Calculated properties

Crystal; Symmetry; Functional; Remark; Formation energy [eV per atom]; experiment
TlLiCd3O4; Cm, monoclinic; r2SCAN+D4; doubtful: it includes the strain energy of another functional's geometry; -1.23; -
WIr4Al3; P4/mmm; r2SCAN; -; -0.83; -
CdTl2SiSe4; I-42m; PET-OMat-S (machine-learned potential); -; -0.51; -
In4NAs2P; R3m, rhombohedral; LDA; -; -0.05; -
Al4InNPAs3; Cm, monoclinic; PBEsol; -; -0.45; -
ZrNb5C6; P4/mmm, tetragonal; rMS-RPBEl; doubtful: it includes the strain energy of another functional's geometry; -0.63; -
Cu2ZnSnSe3S; Cm, monoclinic; MS2; doubtful: it includes the strain energy of another functional's geometry; -0.36; -
SrCaNBr; R-3m, rhombohedral; LDA; -; -1.92; -
Ni3AuIn8; Pm-3m, cubic; rSCAN; doubtful: it includes the strain energy of another functional's geometry; -0.20; -
La2Se3; Pnma, orthorhombic; MACE-MPA-0+D3(BJ) (machine-learned potential); -; -2.12; La2Se3 (cubic, I-43d): formation enthalpy = -933 kJ/mol (298 K)
AuInSn; P2/m, monoclinic; r2SCAN+SOC; -; -0.05; -
Li3SbSe2Te2; Cmm2, orthorhombic; PBEsol; -; -0.55; -
Cs2Sr2PBi; P4mm, tetragonal; mBEEF; -; -0.81; -
ordered Zr1.5Ti0.5NbN3; P3m1, trigonal; MACE-MPA-0 (machine-learned potential); -; -1.48; -
Ti4Ru; I4/m, tetragonal; r2SCAN+rVV10; -; -0.34; -
In3BAsSb3; R3m; r2SCAN; -; 0.06; -
NbRhGe; F-43m, cubic; SevenNet-l3i5+D3(BJ) (machine-learned potential); -; -0.50; -
LaCu2P2; I4/mmm, tetragonal; r2SCAN; -; -0.84; -
Na2YSbSe4; P2/m; PBEsol; -; -1.17; -
ordered Cd0.75Zn0.25O; I4/mmm, tetragonal; LDA; doubtful: it includes the strain energy of another functional's geometry; -1.28; -
RbAgTe; P6_3/mmc, hexagonal; PBEsol; -; -0.60; -
NbVRh2Pt2Zn2; C222, orthorhombic; SevenNet-0 (machine-learned potential); -; -0.52; -
NaCaAlH6; F-43m, cubic; PBEsol; -; -0.30; -
Pb3MgS4; R-3m, rhombohedral; HSE06; -; -0.77; -
TaVWRu; P4mm, tetragonal; optB88-vdW; -; -0.23; -
Y3InN; Pm-3m, cubic; AM05; -; -1.17; -
HfNbCu; P4/nmm, tetragonal; PET-OMat-S (machine-learned potential); -; -0.11; -
Bi3AlSe6; R3m, rhombohedral; rVV10; -; -0.43; -
LaPt4Pd; F-43m; LDA; -; -0.64; -
ordered InSb0.75P0.25; Cm, monoclinic; PBEsol; -; -0.06; -
VPd2Cu; P4/mmm, tetragonal; r2SCAN+rVV10; doubtful: it includes the strain energy of another functional's geometry; -0.19; -
Lu3ScS4F4; I4mm, tetragonal; HSE06; -; -3.05; -